Relaxed structures from a DFT study of interstitial Ta in Ge4SeS3 (P-1)

They can include metastable forms and reference structures, such as a clean host or a free molecule. Learned potentials proposed many of the starting structures, and made any amorphous part.

A periodic cell (Ge32S24Se8Ta, charge +1, net moment 2 μB), relaxed in HSE06:
65
Lattice="2.3529 -11.3034 -0.0003 -11.5463 -0.0593 -0.0006 -3.515 2.8268 -10.6645" pbc="T T T"
Ge -12.697 -7.436 -9.85
Ge -4.763 -4.444 -9.466
Ge -6.874 -7.43 -9.369
Ge -10.387 -4.601 -9.391
Ge -8.088 -1.754 -9.406
Ge -2.299 -1.785 -9.35
S -12.841 -5.084 -9.271
Ge -11.509 1.013 -9.349
Ge -5.723 1.117 -9.341
S -3.439 -7.697 -9.196
S -7.083 -5 -9.109
S -10.468 -2.189 -9.109
S -4.731 -2.052 -9.133
S -8.117 0.664 -9.064
S -9.234 -7.863 -9.049
S -13.896 0.577 -9.048
Ta -2.836 -5.899 -7.535
Se -0.738 -7.649 -7.136
S -9.947 -4.972 -7.035
S -10.971 0.601 -7.013
S -5.262 0.756 -7.002
S -4.554 -4.6 -6.914
Se -7.581 -2.155 -6.913
Se -6.442 -7.867 -6.83
Se -1.767 -2.096 -6.816
Ge -9.783 -7.341 -6.699
Ge -7.54 -4.682 -6.723
Ge -10.817 -1.784 -6.722
Ge -5.073 -1.687 -6.736
Ge -8.623 0.923 -6.694
Ge -2.915 1.113 -6.716
Ge -4.209 -7.491 -5.786
Ge -1.616 -4.37 -5.652
Ge -11.02 -3.892 -4.108
Ge -9.856 -9.599 -4.039
Ge -4.068 -9.562 -3.961
Ge -5.561 -3.696 -3.961
Ge -8.76 -1.334 -3.975
Ge -3.056 -1.036 -4.012
Ge -7.773 -6.83 -3.947
Ge -1.833 -6.757 -3.819
Se -10.904 -6.437 -3.751
Se -12.083 -0.815 -3.786
Se -6.257 -0.794 -3.756
S -7.497 -9.232 -3.697
S -1.727 -9.157 -3.661
Se -5.245 -6.287 -3.749
S -3.046 -3.476 -3.733
S -8.37 -3.683 -3.629
S 1.195 -9.195 -1.662
S -0.063 -3.549 -1.73
S -4.592 -9.166 -1.641
S -8.005 -6.443 -1.562
S -5.687 -3.547 -1.556
S -9.205 -0.787 -1.628
S -3.423 -0.697 -1.614
S -2.323 -6.316 -1.506
Ge -6.978 -9.665 -1.377
Ge -2.42 -3.865 -1.355
Ge -1.18 -9.607 -1.29
Ge -8.101 -3.982 -1.289
Ge -11.586 -1.227 -1.328
Ge -10.372 -6.835 -1.216
Ge -4.687 -6.784 -1.224
Ge -5.784 -1.133 -1.24

A periodic cell (Ge32S24Se8Ta, charge -1), relaxed in HSE06 with forces of up to 0.16 eV/Å left:
65
Lattice="2.3529 -11.3034 -0.0003 -11.5463 -0.0593 -0.0006 -3.515 2.8268 -10.6645" pbc="T T T"
Ge -8.48 -1.961 -10.356
Ge -5.641 1.602 -10.409
Ge -2.356 -1.666 -9.484
Ge -1.115 -7.338 -9.37
Ge -4.656 -4.578 -9.417
Ge -6.648 -7.791 -9.313
Ge -10.35 -4.61 -9.331
Ta -6.599 -0.543 -9.264
S -3.488 -7.655 -9.167
S -6.965 -5.001 -9.154
Ge -11.393 0.849 -9.227
S -9.089 -8.033 -9.083
S -10.537 -2.243 -9.101
S -4.74 -2.112 -9.073
S -13.967 0.64 -9.114
S -12.71 -5.023 -9.045
S -8.571 0.991 -8.938
Se -7.623 -1.917 -7.171
S -5.422 0.59 -7.235
S -9.753 -5.048 -7.027
S -4.029 -5.003 -7.026
Se -0.602 -7.782 -6.912
Ge -7.389 -4.529 -6.879
Se -1.846 -2.118 -6.938
Se -6.429 -7.647 -6.786
S -11.186 0.604 -6.842
Ge -3.009 0.955 -6.833
Ge -9.584 -7.469 -6.746
Ge -3.9 -7.395 -6.72
Ge -1.693 -4.624 -6.707
Ge -10.885 -1.792 -6.682
Ge -8.761 1.042 -6.598
Ge -5.248 -1.643 -6.491
Ge -4.02 -9.656 -4.033
Ge -8.719 -1.23 -3.979
Ge -9.781 -9.599 -3.902
Ge -7.598 -6.891 -3.863
Ge -1.927 -6.733 -3.879
Ge -11.1 -3.896 -3.882
Se -6.141 -0.921 -3.875
Ge -5.286 -3.972 -3.764
Ge -2.978 -1.124 -3.831
S -1.668 -9.128 -3.668
Se -10.972 -6.413 -3.676
S -8.721 -3.641 -3.657
S -7.412 -9.283 -3.557
Se -5.127 -6.458 -3.509
Se -12.038 -0.802 -3.546
S -2.936 -3.5 -3.291
S -4.307 -9.68 -1.674
S 1.22 -9.156 -1.564
S -8.691 -0.949 -1.627
S -3.536 -0.523 -1.553
S -8.077 -6.422 -1.533
S -5.94 -3.521 -1.482
S -0.018 -3.465 -1.46
S -2.321 -6.323 -1.446
Ge -1.188 -9.413 -1.302
Ge -8.309 -4.014 -1.269
Ge -6.251 -0.785 -1.27
Ge -6.679 -9.882 -1.247
Ge -10.426 -6.826 -1.199
Ge -2.27 -4.018 -1.076
Ge -11.453 -1.03 -0.997
Ge -4.717 -7.003 -0.938

A periodic cell (Ge32S24Se8Ta, charge -1, net moment 2 μB), relaxed in HSE06:
65
Lattice="2.3529 -11.3034 -0.0003 -11.5463 -0.0593 -0.0006 -3.515 2.8268 -10.6645" pbc="T T T"
Ge -5.691 1.616 -10.451
Ge -8.498 -1.902 -10.418
Ge -2.358 -1.668 -9.45
Ge -1.104 -7.34 -9.372
Ge -4.643 -4.576 -9.429
Ge -6.668 -7.809 -9.308
Ge -10.333 -4.654 -9.342
Ta -6.583 -0.536 -9.292
S -3.481 -7.679 -9.19
S -6.954 -4.999 -9.158
Ge -11.393 0.856 -9.217
S -9.107 -8.034 -9.075
S -12.704 -5.023 -9.052
S -10.484 -2.273 -9.145
S -13.957 0.645 -9.092
S -4.682 -2.157 -8.946
S -8.531 0.975 -8.891
S -5.384 0.556 -7.184
Se -7.562 -1.948 -7.135
S -9.746 -5.054 -7.03
S -4.001 -5.033 -7.033
Se -0.611 -7.781 -6.916
Ge -7.374 -4.535 -6.878
Se -1.773 -2.137 -6.932
Se -6.422 -7.652 -6.781
S -11.142 0.59 -6.833
Ge -3.014 0.956 -6.802
Ge -9.593 -7.469 -6.742
Ge -3.888 -7.421 -6.731
Ge -1.661 -4.645 -6.704
Ge -10.813 -1.794 -6.698
Ge -8.723 1.055 -6.562
Ge -5.179 -1.687 -6.422
Ge -4.042 -9.639 -4.021
Ge -8.729 -1.221 -3.98
Ge -9.777 -9.605 -3.914
Ge -7.606 -6.91 -3.866
Ge -1.943 -6.72 -3.886
Ge -11.131 -3.887 -3.887
Se -6.162 -0.9 -3.853
Ge -5.324 -3.954 -3.792
Ge -3.002 -1.102 -3.849
S -1.681 -9.105 -3.678
Se -10.993 -6.401 -3.671
S -8.748 -3.64 -3.675
S -7.409 -9.298 -3.551
Se -5.143 -6.438 -3.515
Se -12.06 -0.803 -3.541
S -2.973 -3.482 -3.301
S -4.324 -9.664 -1.655
S 1.215 -9.151 -1.579
S -8.71 -0.948 -1.614
S -3.563 -0.476 -1.576
S -8.084 -6.433 -1.544
S -2.331 -6.328 -1.454
S -6.01 -3.498 -1.515
S -0.035 -3.457 -1.471
Ge -1.194 -9.388 -1.321
Ge -8.349 -4.021 -1.3
Ge -6.286 -0.765 -1.265
Ge -6.692 -9.881 -1.237
Ge -10.424 -6.833 -1.195
Ge -2.274 -4.024 -1.103
Ge -4.718 -6.955 -0.962
Ge -11.49 -1.025 -1.004

A periodic cell (Ge32S24Se8Ta, net moment 3 μB), relaxed in HSE06:
65
Lattice="2.3529 -11.3034 -0.0003 -11.5463 -0.0593 -0.0006 -3.515 2.8268 -10.6645" pbc="T T T"
Ge -5.68 1.587 -10.452
Ge -8.543 -1.845 -10.377
Ge -1.088 -7.394 -9.36
Ge -10.292 -4.722 -9.375
Ge -4.559 -4.648 -9.37
Ge -2.301 -1.719 -9.404
Ge -6.741 -7.625 -9.303
Ta -6.517 -0.591 -9.269
S -3.479 -7.705 -9.205
S -10.481 -2.324 -9.176
Ge -11.435 0.882 -9.23
S -9.155 -7.996 -9.053
S -12.662 -5.069 -9.07
S -6.901 -5.038 -9.114
S -13.928 0.606 -9.074
S -4.625 -2.227 -8.892
S -8.468 0.908 -8.947
S -5.345 0.506 -7.199
Se -7.533 -2.001 -7.121
S -9.74 -5.064 -7.046
S -3.958 -5.093 -7.013
Se -0.62 -7.806 -6.885
Se -1.734 -2.171 -6.914
S -11.112 0.575 -6.867
Se -6.411 -7.702 -6.788
Ge -3.869 -7.502 -6.767
Ge -7.366 -4.575 -6.829
Ge -2.98 0.927 -6.785
Ge -9.604 -7.471 -6.712
Ge -1.606 -4.693 -6.723
Ge -10.779 -1.804 -6.696
Ge -8.687 1.005 -6.634
Ge -5.15 -1.721 -6.411
Ge -4.101 -9.536 -3.977
Ge -1.889 -6.746 -3.966
Ge -8.772 -1.171 -3.96
Ge -9.832 -9.602 -3.937
Ge -7.665 -6.889 -3.873
Ge -11.118 -3.886 -3.908
Ge -5.322 -3.88 -3.755
Ge -3.044 -1.095 -3.83
Se -6.221 -0.783 -3.82
S -1.725 -9.126 -3.659
Se -10.959 -6.407 -3.68
S -8.742 -3.598 -3.663
S -7.464 -9.283 -3.557
Se -5.165 -6.393 -3.568
Se -12.1 -0.803 -3.576
S -2.984 -3.476 -3.281
S -4.47 -9.398 -1.582
S 1.191 -9.171 -1.588
S -8.716 -0.898 -1.593
S -3.581 -0.492 -1.555
S -8.088 -6.402 -1.547
S -2.294 -6.347 -1.516
S -0.027 -3.451 -1.494
S -6.042 -3.408 -1.471
Ge -1.208 -9.397 -1.301
Ge -8.403 -3.987 -1.291
Ge -6.847 -9.863 -1.228
Ge -10.425 -6.848 -1.192
Ge -6.284 -0.755 -1.242
Ge -4.633 -6.867 -1.147
Ge -2.246 -4.034 -1.099
Ge -11.525 -1.003 -1.069

A periodic cell (Ge32S24Se8Ta, charge +2, net moment 3 μB), relaxed in HSE06:
65
Lattice="2.3529 -11.3034 -0.0003 -11.5463 -0.0593 -0.0006 -3.515 2.8268 -10.6645" pbc="T T T"
Ge -1.529 -7.589 -10.331
Ge -10.108 -4.173 -10.291
Ge -6.828 -7.457 -9.449
Ge -7.966 -1.779 -9.399
Ge -11.426 0.935 -9.355
Ge -5.663 0.907 -9.363
S -3.507 -7.984 -9.259
Ta -10.979 -6.475 -9.265
Ge -4.628 -4.575 -9.313
Ge -2.323 -1.67 -9.325
S -12.915 -4.909 -9.156
S -10.36 -2.124 -9.209
S -6.998 -5.033 -9.125
S -8.033 0.597 -9.093
S -13.856 0.664 -9.119
S -4.689 -2.147 -9.038
S -9.083 -8.022 -8.887
S -9.955 -5.177 -7.243
Se -0.567 -7.616 -7.122
Se -6.261 -7.854 -6.983
S -4.127 -4.989 -7.006
S -10.859 0.496 -7.008
S -5.147 0.678 -7.008
Se -7.577 -2.207 -6.911
Se -1.799 -2.021 -6.906
Ge -3.776 -7.387 -6.762
Ge -7.585 -4.791 -6.813
Ge -1.76 -4.557 -6.785
Ge -10.766 -1.908 -6.785
Ge -2.766 1.131 -6.781
Ge -5.044 -1.74 -6.667
Ge -8.503 0.921 -6.742
Ge -9.917 -7.206 -6.012
Ge -8.77 -1.221 -4.087
Ge -4.065 -9.541 -4.039
Ge -1.864 -6.723 -3.992
Ge -11.052 -3.883 -3.981
Ge -5.318 -3.868 -3.999
Ge -3.128 -1.082 -3.971
Ge -9.835 -9.529 -3.792
Ge -7.645 -6.833 -3.793
S -1.72 -9.134 -3.665
Se -10.918 -6.384 -3.677
Se -5.156 -6.426 -3.747
S -8.671 -3.597 -3.652
S -2.944 -3.478 -3.68
Se -6.303 -0.761 -3.748
Se -12.114 -0.732 -3.707
S -7.489 -9.203 -3.335
S -4.52 -9.193 -1.61
S -2.1 -6.29 -1.628
S -5.763 -3.564 -1.624
S -0.02 -3.408 -1.555
S -9.177 -0.787 -1.621
S -3.482 -0.692 -1.61
S 1.046 -9.148 -1.437
S -8.082 -6.293 -1.402
Ge -11.502 -1.167 -1.371
Ge -1.397 -9.603 -1.285
Ge -4.509 -6.741 -1.314
Ge -2.445 -3.888 -1.326
Ge -8.147 -3.808 -1.264
Ge -6.753 -9.775 -1.156
Ge -5.816 -1.167 -1.238
Ge 1.184 -6.74 -0.514

A periodic cell (Ge32S24Se8Ta, charge +5), relaxed in DD-RSH-CAM:
65
Lattice="2.3529 -11.3034 -0.0003 -11.5463 -0.0593 -0.0006 -3.515 2.8268 -10.6645" pbc="T T T"
Ge -1.474 -7.687 -10.303
Ge -10.084 -4.06 -10.315
Ge -6.77 -7.391 -9.455
Ge -7.839 -1.742 -9.374
Ge -2.331 -1.694 -9.374
Ge -11.445 0.862 -9.381
Ge -4.586 -4.541 -9.318
Ge -5.616 0.886 -9.311
S -3.468 -8.001 -9.227
S -12.824 -4.982 -9.172
S -10.255 -2.059 -9.247
Ta -10.884 -6.409 -9.119
S -6.951 -5 -9.101
S -13.846 0.644 -9.11
S -7.988 0.617 -9.067
S -9.13 -7.987 -9.049
S -4.668 -2.144 -9.022
S -9.902 -5.19 -7.194
Se -0.532 -7.602 -7.106
Se -6.278 -7.828 -6.987
S -4.079 -4.996 -7.008
S -10.862 0.521 -7.037
S -5.102 0.67 -6.953
Se -7.538 -2.196 -6.878
Se -1.762 -2.043 -6.938
Ge -3.758 -7.393 -6.771
Ge -7.484 -4.758 -6.774
Ge -10.751 -1.894 -6.778
Ge -2.722 1.091 -6.755
Ge -1.737 -4.555 -6.687
Ge -8.499 0.945 -6.733
Ge -4.995 -1.748 -6.633
Ge -9.971 -7.176 -5.834
Ge -4.033 -9.585 -4.097
Ge -8.725 -1.214 -4.13
Ge -5.325 -3.819 -4.013
Ge -3.115 -1.058 -4.007
Ge -1.959 -6.746 -3.927
Ge -11.077 -3.848 -3.91
Ge -9.814 -9.536 -3.8
Ge -7.64 -6.825 -3.81
Se -5.15 -6.417 -3.721
S -2.945 -3.465 -3.717
Se -6.26 -0.781 -3.734
Se -12.086 -0.734 -3.72
S -1.707 -9.131 -3.619
S -8.683 -3.598 -3.634
Se -11.008 -6.361 -3.531
S -7.469 -9.192 -3.356
S -4.522 -9.228 -1.582
S -5.729 -3.562 -1.631
S -9.167 -0.772 -1.613
S -3.432 -0.696 -1.627
S -2.387 -6.265 -1.522
S -0.055 -3.407 -1.505
S 1.117 -9.198 -1.425
Ge -4.603 -6.868 -1.385
S -8.044 -6.291 -1.41
Ge -11.479 -1.17 -1.386
Ge -1.34 -9.633 -1.252
Ge -8.119 -3.774 -1.28
Ge -2.558 -3.763 -1.329
Ge -6.764 -9.773 -1.191
Ge -5.766 -1.169 -1.218
Ge 1.201 -6.8 -0.635

A periodic cell (Ge32S24Se8Ta, charge +4, net moment 1 μB), relaxed in DD-RSH-CAM:
65
Lattice="2.3529 -11.3034 -0.0003 -11.5463 -0.0593 -0.0006 -3.515 2.8268 -10.6645" pbc="T T T"
Ge -1.483 -7.628 -10.284
Ge -10.093 -4.103 -10.289
Ge -6.771 -7.428 -9.491
Ge -7.843 -1.751 -9.382
Ge -2.323 -1.688 -9.357
Ge -4.614 -4.559 -9.31
Ge -11.434 0.885 -9.341
Ge -5.619 0.902 -9.319
S -3.481 -7.986 -9.227
Ta -10.861 -6.427 -9.162
S -12.9 -4.987 -9.18
S -10.251 -2.081 -9.246
S -6.982 -5.025 -9.115
S -13.843 0.646 -9.1
S -7.992 0.609 -9.068
S -9.086 -8.008 -9.048
S -4.667 -2.144 -9.017
S -9.939 -5.171 -7.203
Se -0.522 -7.625 -7.122
Se -6.286 -7.85 -7.007
S -4.123 -4.995 -7
S -10.856 0.496 -7.007
S -5.108 0.676 -6.963
Se -7.538 -2.21 -6.889
Se -1.758 -2.07 -6.934
Ge -3.78 -7.394 -6.773
Ge -7.519 -4.78 -6.793
Ge -1.756 -4.601 -6.757
Ge -10.744 -1.923 -6.78
Ge -8.495 0.932 -6.724
Ge -2.721 1.1 -6.747
Ge -5.002 -1.743 -6.637
Ge -9.97 -7.171 -5.864
Ge -4.021 -9.571 -4.101
Ge -8.733 -1.215 -4.109
Ge -1.944 -6.733 -3.955
Ge -5.326 -3.814 -4.002
Ge -3.109 -1.049 -3.998
Ge -11.074 -3.848 -3.923
Ge -9.797 -9.531 -3.794
Ge -7.646 -6.819 -3.792
Se -5.153 -6.408 -3.714
S -2.947 -3.456 -3.703
Se -6.264 -0.772 -3.732
Se -12.082 -0.731 -3.716
S -1.696 -9.124 -3.647
Se -10.999 -6.356 -3.568
S -8.68 -3.597 -3.622
S -7.449 -9.188 -3.357
S -4.49 -9.229 -1.604
S -5.725 -3.55 -1.619
S -9.165 -0.772 -1.617
S -3.432 -0.679 -1.62
S -2.373 -6.264 -1.541
S -0.052 -3.402 -1.516
S 1.13 -9.175 -1.431
Ge -4.598 -6.86 -1.368
S -8.044 -6.289 -1.386
Ge -11.492 -1.155 -1.366
Ge -1.327 -9.602 -1.263
Ge -8.114 -3.773 -1.257
Ge -2.538 -3.769 -1.324
Ge -6.731 -9.768 -1.188
Ge -5.762 -1.153 -1.211
Ge 1.215 -6.767 -0.549

A periodic cell (Ge32S24Se8Ta, charge +3, net moment 2 μB), relaxed in DD-RSH-CAM:
65
Lattice="2.3529 -11.3034 -0.0003 -11.5463 -0.0593 -0.0006 -3.515 2.8268 -10.6645" pbc="T T T"
Ge -1.503 -7.581 -10.338
Ge -10.182 -4.116 -10.337
Ge -6.809 -7.461 -9.406
Ge -7.883 -1.764 -9.401
Ge -11.425 0.952 -9.358
Ta -10.913 -6.442 -9.281
Ge -4.622 -4.567 -9.298
S -10.292 -2.089 -9.274
Ge -2.322 -1.663 -9.346
Ge -5.636 0.916 -9.345
S -3.486 -7.973 -9.245
S -12.887 -4.91 -9.157
S -6.981 -5.037 -9.111
S -8.006 0.604 -9.088
S -13.853 0.671 -9.127
S -4.68 -2.143 -9.023
S -9.066 -8.01 -8.823
Se -0.555 -7.609 -7.174
S -9.936 -5.158 -7.235
Se -6.227 -7.866 -6.95
S -4.109 -4.998 -6.998
S -10.836 0.475 -7.027
S -5.117 0.687 -6.992
Se -7.562 -2.22 -6.91
Se -1.778 -2.024 -6.924
Ge -3.724 -7.397 -6.776
Ge -7.561 -4.801 -6.792
Ge -1.745 -4.557 -6.771
Ge -10.742 -1.938 -6.807
Ge -2.728 1.138 -6.779
Ge -5.028 -1.733 -6.653
Ge -8.48 0.905 -6.728
Ge -9.935 -7.199 -6.013
Ge -4.046 -9.569 -4.098
Ge -8.768 -1.233 -4.115
Ge -1.929 -6.738 -3.983
Ge -11.092 -3.887 -3.958
Ge -5.347 -3.834 -4.002
Ge -3.129 -1.056 -3.989
Ge -9.832 -9.531 -3.814
Ge -7.67 -6.848 -3.824
S -1.715 -9.135 -3.656
Se -5.176 -6.424 -3.711
S -2.968 -3.462 -3.69
Se -6.295 -0.777 -3.744
Se -12.107 -0.735 -3.709
Se -10.996 -6.382 -3.626
S -8.698 -3.612 -3.647
S -7.479 -9.212 -3.339
S -4.497 -9.244 -1.627
S -2.374 -6.284 -1.557
S -5.759 -3.552 -1.625
S -9.175 -0.815 -1.638
S -3.468 -0.682 -1.615
S -0.066 -3.425 -1.532
S 1.067 -9.153 -1.446
Ge -4.611 -6.869 -1.364
S -8.093 -6.273 -1.425
Ge -11.508 -1.175 -1.362
Ge -1.376 -9.599 -1.267
Ge -8.153 -3.774 -1.27
Ge -2.536 -3.803 -1.321
Ge -6.737 -9.811 -1.177
Ge -5.801 -1.157 -1.215
Ge 1.164 -6.764 -0.494

A periodic cell (Ge32S24Se8Ta, charge +2, net moment 1 μB), relaxed in DD-RSH-CAM with forces of up to 0.15 eV/Å left:
65
Lattice="2.3529 -11.3034 -0.0003 -11.5463 -0.0593 -0.0006 -3.515 2.8268 -10.6645" pbc="T T T"
Ge -1.497 -7.524 -10.311
Ge -10.256 -4.196 -10.304
Ge -6.829 -7.467 -9.443
Ge -7.926 -1.79 -9.423
Ge -11.426 0.946 -9.363
Ge -5.647 0.931 -9.365
Ta -10.899 -6.448 -9.286
Ge -4.643 -4.59 -9.298
S -10.325 -2.133 -9.259
Ge -2.332 -1.681 -9.332
S -3.498 -7.955 -9.243
S -7.018 -5.047 -9.126
S -12.949 -4.914 -9.139
S -8.018 0.588 -9.102
S -13.85 0.657 -9.129
S -4.695 -2.148 -9.022
S -9.076 -8.012 -8.84
Se -0.546 -7.608 -7.185
S -9.967 -5.156 -7.233
Se -6.257 -7.879 -6.976
S -4.168 -4.996 -6.98
S -10.85 0.465 -7.029
S -5.131 0.686 -7.009
Se -7.578 -2.228 -6.923
Se -1.798 -2.037 -6.911
Ge -3.768 -7.398 -6.763
Ge -7.585 -4.809 -6.809
Ge -1.797 -4.583 -6.78
Ge -10.758 -1.95 -6.805
Ge -2.743 1.142 -6.789
Ge -5.046 -1.734 -6.657
Ge -8.493 0.895 -6.741
Ge -9.927 -7.201 -6.003
Ge -4.035 -9.534 -4.078
Ge -8.767 -1.223 -4.091
Ge -1.89 -6.724 -3.989
Ge -11.063 -3.882 -3.97
Ge -5.332 -3.859 -3.994
Ge -3.119 -1.052 -3.979
Ge -9.802 -9.518 -3.797
Ge -7.635 -6.845 -3.816
Se -6.291 -0.759 -3.758
S -1.69 -9.13 -3.678
Se -10.944 -6.383 -3.659
Se -5.142 -6.43 -3.72
S -2.957 -3.458 -3.68
Se -12.094 -0.723 -3.702
S -8.678 -3.605 -3.648
S -7.446 -9.206 -3.337
S -4.465 -9.245 -1.637
S -2.239 -6.288 -1.602
S -5.762 -3.546 -1.617
S -9.162 -0.795 -1.631
S -3.478 -0.66 -1.616
S -0.037 -3.424 -1.549
S 1.076 -9.141 -1.446
S -8.1 -6.282 -1.413
Ge -1.378 -9.565 -1.28
Ge -4.566 -6.823 -1.303
Ge -2.471 -3.85 -1.322
Ge -8.146 -3.785 -1.259
Ge -11.498 -1.157 -1.342
Ge -6.713 -9.775 -1.15
Ge -5.809 -1.143 -1.23
Ge 1.155 -6.742 -0.461

A periodic cell (Ge32S24Se8Ta, charge +1), relaxed in DD-RSH-CAM with forces of up to 0.17 eV/Å left:
65
Lattice="2.3529 -11.3034 -0.0003 -11.5463 -0.0593 -0.0006 -3.515 2.8268 -10.6645" pbc="T T T"
Ge -12.721 -7.405 -9.863
Ge -4.793 -4.403 -9.515
Ge -10.284 -4.6 -9.381
Ge -8.059 -1.757 -9.39
Ge -6.829 -7.453 -9.321
S -12.774 -5.003 -9.264
Ge -2.307 -1.757 -9.339
Ge -11.505 1.005 -9.333
Ge -5.704 1.078 -9.291
S -3.506 -7.667 -9.155
S -4.758 -2.017 -9.162
S -9.223 -7.876 -9.066
S -7.076 -5.002 -9.127
S -10.442 -2.203 -9.101
S -13.902 0.602 -9.04
S -8.086 0.657 -9.05
Ta -2.936 -5.763 -7.77
Se -0.779 -7.595 -7.166
S -9.892 -4.992 -7.032
S -10.958 0.61 -7.005
S -5.261 0.768 -6.959
S -4.591 -4.522 -6.939
Se -7.57 -2.165 -6.897
Se -6.307 -7.812 -6.822
Se -1.79 -2.155 -6.815
Ge -9.782 -7.377 -6.743
Ge -7.485 -4.704 -6.711
Ge -10.838 -1.792 -6.712
Ge -5.061 -1.695 -6.739
Ge -8.593 0.986 -6.661
Ge -2.906 1.158 -6.706
Ge -3.815 -7.351 -5.726
Ge -1.707 -4.559 -5.624
Ge -9.871 -9.602 -4.027
Ge -4.121 -9.582 -4.019
Ge -7.763 -6.844 -4.021
Ge -11.011 -3.954 -4.044
Ge -5.573 -3.714 -3.952
Ge -8.758 -1.265 -3.986
Ge -3.105 -1.011 -3.996
Ge -1.808 -6.86 -3.857
Se -5.239 -6.286 -3.77
S -3.091 -3.473 -3.751
Se -12.112 -0.819 -3.79
S -7.511 -9.24 -3.706
Se -10.878 -6.486 -3.735
Se -6.248 -0.834 -3.707
S -1.725 -9.229 -3.626
S -8.543 -3.657 -3.628
S -0.061 -3.557 -1.691
S -4.586 -9.172 -1.634
S 1.176 -9.205 -1.613
S -8.015 -6.445 -1.605
S -2.348 -6.321 -1.599
S -5.756 -3.578 -1.557
S -9.211 -0.769 -1.626
S -3.436 -0.716 -1.579
Ge -6.96 -9.643 -1.375
Ge -2.438 -3.876 -1.38
Ge -1.212 -9.624 -1.269
Ge -4.723 -6.796 -1.261
Ge -8.157 -4.009 -1.265
Ge -11.586 -1.215 -1.334
Ge -10.372 -6.846 -1.202
Ge -5.81 -1.154 -1.199

A periodic cell (Ge32S24Se8Ta, net moment 1 μB), relaxed in DD-RSH-CAM:
65
Lattice="2.3529 -11.3034 -0.0003 -11.5463 -0.0593 -0.0006 -3.515 2.8268 -10.6645" pbc="T T T"
Ge -8.496 -1.969 -10.365
Ge -5.662 1.653 -10.418
Ge -2.334 -1.673 -9.472
Ge -1.1 -7.355 -9.369
Ge -4.628 -4.624 -9.417
Ge -6.728 -7.683 -9.323
Ge -10.312 -4.677 -9.332
S -3.494 -7.652 -9.178
Ta -6.549 -0.545 -9.229
Ge -11.42 0.885 -9.235
S -9.148 -7.999 -9.064
S -12.688 -5.038 -9.059
S -6.956 -5.039 -9.149
S -10.484 -2.287 -9.131
S -13.944 0.642 -9.107
S -4.702 -2.152 -9.003
S -8.479 0.964 -8.938
S -5.395 0.567 -7.197
Se -7.584 -1.96 -7.145
S -9.746 -5.054 -7.002
S -4.011 -5.027 -7.032
Se -0.631 -7.778 -6.891
Se -1.796 -2.127 -6.944
S -11.149 0.602 -6.856
Se -6.446 -7.664 -6.793
Ge -7.374 -4.575 -6.849
Ge -2.992 0.963 -6.807
Ge -9.605 -7.472 -6.706
Ge -3.907 -7.425 -6.713
Ge -1.661 -4.645 -6.717
Ge -10.832 -1.785 -6.677
Ge -8.739 1.038 -6.598
Ge -5.23 -1.659 -6.401
Ge -4.053 -9.631 -4.007
Ge -8.737 -1.225 -3.982
Ge -9.784 -9.595 -3.927
Ge -7.624 -6.89 -3.881
Ge -1.934 -6.73 -3.903
Ge -11.108 -3.898 -3.903
Se -6.161 -0.901 -3.861
Ge -5.312 -3.933 -3.769
Ge -2.995 -1.098 -3.831
S -1.688 -9.121 -3.672
Se -10.982 -6.413 -3.665
S -8.726 -3.638 -3.659
S -7.412 -9.281 -3.572
Se -5.142 -6.429 -3.555
Se -12.048 -0.802 -3.569
S -2.948 -3.485 -3.326
S -4.328 -9.669 -1.638
S 1.216 -9.17 -1.578
S -8.728 -0.943 -1.62
S -8.066 -6.428 -1.542
S -2.349 -6.318 -1.452
S -5.958 -3.501 -1.476
S -0.026 -3.452 -1.468
S -3.572 -0.505 -1.541
Ge -1.191 -9.393 -1.315
Ge -8.317 -4.02 -1.276
Ge -6.715 -9.862 -1.248
Ge -10.409 -6.843 -1.185
Ge -6.279 -0.785 -1.243
Ge -2.259 -4.015 -1.137
Ge -4.735 -6.984 -1.036
Ge -11.459 -1.002 -1.034

A periodic cell (Ge32S24Se8Ta, charge -1, net moment 2 μB), relaxed in DD-RSH-CAM with forces of up to 0.16 eV/Å left:
65
Lattice="2.3529 -11.3034 -0.0003 -11.5463 -0.0593 -0.0006 -3.515 2.8268 -10.6645" pbc="T T T"
Ge -5.7 1.616 -10.455
Ge -8.491 -1.894 -10.424
Ge -1.101 -7.36 -9.374
Ge -4.621 -4.601 -9.428
Ge -2.33 -1.683 -9.435
Ge -6.696 -7.74 -9.31
Ge -10.308 -4.67 -9.345
Ta -6.552 -0.549 -9.271
S -3.485 -7.683 -9.187
Ge -11.384 0.863 -9.217
S -9.126 -8.019 -9.061
S -12.684 -5.038 -9.069
S -6.942 -5.028 -9.149
S -10.467 -2.286 -9.143
S -13.926 0.633 -9.085
S -4.663 -2.184 -8.93
S -8.492 0.97 -8.882
S -5.353 0.537 -7.169
Se -7.547 -1.966 -7.133
S -9.729 -5.06 -7.022
S -3.979 -5.045 -7.036
Se -0.61 -7.788 -6.903
Ge -7.353 -4.552 -6.855
Se -1.75 -2.148 -6.925
Se -6.428 -7.654 -6.777
S -11.12 0.586 -6.834
Ge -2.99 0.945 -6.79
Ge -9.59 -7.473 -6.716
Ge -3.884 -7.436 -6.727
Ge -1.635 -4.665 -6.717
Ge -10.781 -1.801 -6.691
Ge -8.703 1.052 -6.559
Ge -5.166 -1.702 -6.394
Ge -4.078 -9.618 -4.007
Ge -8.75 -1.206 -3.978
Ge -9.808 -9.592 -3.926
Ge -7.631 -6.896 -3.871
Ge -1.95 -6.717 -3.911
Ge -11.133 -3.883 -3.913
Ge -3.035 -1.099 -3.859
Se -6.186 -0.88 -3.854
Ge -5.342 -3.916 -3.798
S -1.705 -9.104 -3.676
Se -10.994 -6.402 -3.671
S -8.75 -3.63 -3.677
S -7.436 -9.286 -3.552
Se -12.082 -0.797 -3.561
Se -5.154 -6.413 -3.542
S -2.983 -3.476 -3.304
S -4.349 -9.655 -1.632
S 1.192 -9.158 -1.578
S -8.729 -0.942 -1.608
S -3.592 -0.482 -1.578
S -8.083 -6.418 -1.542
S -2.34 -6.343 -1.471
S -6.014 -3.473 -1.513
S -0.025 -3.447 -1.487
Ge -1.22 -9.386 -1.32
Ge -8.36 -4 -1.296
Ge -6.286 -0.769 -1.252
Ge -6.725 -9.873 -1.229
Ge -10.427 -6.833 -1.19
Ge -2.259 -4.035 -1.111
Ge -4.735 -6.948 -1.023
Ge -11.492 -1.008 -1.044
